transition-state theory on rev-vdW-DF2//r2SCAN+rVV10 gives the reaction [C8H17S]* + Hf(NMe2)4 → NMe2* + [C8H17S]Hf(NMe2)3 (Hf(NMe2)4 = tetrakis(dimethylamido)hafnium) at a full inhibitor layer of 1-octanethiol (bound by OctSH + OH* → C8H17S* + H2O; 4.2 per nm²) on amorphous HfO2 with 6.7 OH per nm² (1.19 nm² cell, gas at 10 Pa) (remark: not checked against measurements; a higher saddle may lie on the way; from a constrained structure, not a true saddle; one patch of a glass that a learned potential made; the separated products may be too high; with estimated vibrations) a log10(net TOF / s⁻¹) at 150 °C, without competing reactions of -39.6, a log10(net TOF / s⁻¹) at 250 °C, without competing reactions of -33.5 and a log10(net TOF / s⁻¹) at 350 °C, without competing reactions of -29.3. transition-state theory on rev-vdW-DF2//r2SCAN+rVV10 predicts that the reaction CCTBA → Co2(CO)6* + C6H10* (CCTBA = dicobalt hexacarbonyl tert-butylacetylene) at a full inhibitor layer of aniline (bound by aniline → C6H6N* + ½ H2; 4.5 per nm²) on pristine TiN(100) (10 Pa gas pressure, 1.78 nm² cell) (remark: not checked against measurements; a surface atom is drawn up, over an unknown barrier; from a constrained structure, not a true saddle; its electronic state is in doubt; the final products' energy is unknown; the inhibitors move aside, over an unknown barrier; with estimated vibrations) has a log10(net TOF / s⁻¹) at 150 °C, without competing reactions of -63.9, a log10(net TOF / s⁻¹) at 250 °C, without competing reactions of -52.1 and a log10(net TOF / s⁻¹) at 350 °C, without competing reactions of -44.1.